Simulation summary

Within optB88-vdW, Pd2IrPtGe4 (Pm) is found to have an energy of formation of -0.4 eV per atom.
Within SevenNet-0 (machine-learned potential), Ti2Pd2GeSi (Pmn21) is found to have an energy of formation of -0.8 eV per atom.
Li2PdO2 (Immm) (+3% biaxial strain in the (100) plane) was studied in PET-OMat-S (machine-learned potential) (remark: without LO-TO splitting), where its top optical phonon equals 523 cm⁻¹.
Within r²SCAN, cubic perovskite SrTiO3 (at 4 GPa) is found to have a lowest optical phonon at the zone centre (negative if imaginary) of 112.2 cm⁻¹.
Within r2SCAN+D3(BJ), W2V2S5Te3 (Cm) (-2.4% biaxial strain in the (100) plane) is found to have a volume of 20 Å³ per atom.
LiLaZn4Ge4 (P4mm) (-1.5% uniaxial strain along [110]) was studied in PBEsol, where its mean transverse strain equals 0.548 %.
Within PBEsol, LaYAl2O6 (I-42m) (+1.6% biaxial strain in the (001) plane) is found to have an energy relative to the unstrained cell of 5.276 meV/atom and a mean in-plane stress, positive in tension of 5.201 GPa.
Bi3InS3Se3 (R3m) (+1% biaxial strain in the (001) plane) was studied in PBE+D3(BJ), where its lattice constant c equals 54.74 Å, its density equals 6.803 g/cm³, its mean distance to the nearest neighbour equals 2.796 Å, its shortest distance from Bi to its first shell of neighbours equals 2.741 Å, its longest distance from Bi to its first shell of neighbours equals 3.070 Å and its strain normal to the (001) plane equals -1.094 %.
KLaHf2Se6 (P4/mmm) was studied in MACE-MPA-0 (machine-learned potential), where its bulk modulus equals 58 GPa.
WGeSi (Cmcm) (-0.8% uniaxial strain along [100]) was studied in LDA, where its density of states within about 0.2 eV of the Fermi level equals 0.156 states/eV per atom, its energy relative to the unstrained cell equals 1.321 meV/atom and its uniaxial stress, positive in tension equals -3.653 GPa.
Within MACE-MPA-0 (machine-learned potential), Ta2ZrCN2 (Pm) is found to have a bulk modulus of 245 GPa.
Within MACE-MPA-0 (machine-learned potential), MgCd5O6 (Cm) is found to have an energy of formation of -1.4 eV per atom.
ε-Ag2V4O11 (-1.5% uniaxial strain along [001]) was studied in PBE (remark: doubtful), where its hole mass (harmonic mean over directions) equals 1.990 m_e.
Within r²SCAN, Ni6TlAlN2 (P4/mmm) (+2.25% biaxial strain in the (001) plane, other dimensions held) is found to have a theoretical band gap of 0.0 eV.
Within LDA, an atomically thin sheet of ZrNBr (-1% biaxial strain in its plane) is found to have an electron affinity of 4.9 eV.
Cd2HgS3 (P3m1) (+2% biaxial strain in the (0001) plane, other dimensions held) was studied in PBE, where its lowest optical phonon at the zone centre (negative if imaginary) equals 26.55 cm⁻¹.
Within PBE, Sc5In2N7 (I4/mmm) (+0.75% uniaxial strain along [001]) is found to have a volume of 12 Å³ per atom.
Within PET-MAD-S 1.6 (machine-learned potential), GeBi2Se2Te2 (I-4m2) is found to have a lowest optical phonon at the zone centre (negative if imaginary) of -128.3 cm⁻¹.
Within LDA, PbZnSeTe (P3m1) (remark: doubtful: the gap is so narrow that the bands may be inverted) is found to have a mean electron mass of 0.34 electron masses.
Ta5NbN6 (Pmm2) was studied in r²SCAN, where its lattice constant a equals 2.943 Å, its lattice constant b equals 8.662 Å, its lattice constant c equals 5.097 Å, its density equals 13.83 g/cm³ and its mean distance to the nearest neighbour equals 2.224 Å.
Y3NbO7 (Cmmm) (at 5 GPa) was studied in PW91, where its hole mass (harmonic mean over directions) equals 1.524 m_e.
Within HSE06, BiGaO3 (I4/mcm) (on the lattice of BiAlO3) is found to have a theoretical band gap of 2.4 eV.
Within PET-OMat-S (machine-learned potential), Fe3AlO6 (R3) is found to have an elastic constant C44 of 90.77 GPa, a Poisson's ratio (Hill average) of 0.292, a longitudinal speed of sound in a polycrystal of 8.223 km/s, a transverse speed of sound in a polycrystal of 4.454 km/s and an elastic Debye temperature of 684.8 K.
CoZn5O6 (P3m1) was studied in LDA, where its net moment equals 0.3 μB per atom.
Hf2GeSn (R3m) was studied in WC, where its volume equals 22 Å³ per atom.
Within MACE-MPA-0 (machine-learned potential), an atomically thin sheet of Ge2Bi3SbTe8 (+1.5% biaxial strain in its plane) is found to have an energy relative to the unstrained cell of 2.774 meV/atom and a mean in-plane stress, positive in tension of 1.214 N/m.
CuAl5 (R-3c) was studied in PBEsol, where its volume equals 15 Å³ per atom.
A sheet of WHfTe4 (on the lattice of WMoTe4) was studied in PBE, where its work function equals 4.4 eV.
Within LDA, TiMoTe4 (P-6m2) (+1% uniaxial strain along [1-100]) is found to have a density of states within about 0.2 eV of the Fermi level of 0.339 states/eV per atom.
Within vdW-DF2, MnBi2S4 (R-3m) is found to have a mean electron mass of 0.24 electron masses.
Within GW (G₀W₀@PBE), InGaAl2Sb4 (P-4m2) is found to have a theoretical smallest direct gap of 0.828 eV.
CoNiSi4 (C2/m) (+2.25% shear strain between [010] and [001]) was studied in PET-MAD-S 1.6 (machine-learned potential), where its energy relative to the unstrained cell equals 1.738 meV/atom and its shear stress equals 1.956 GPa.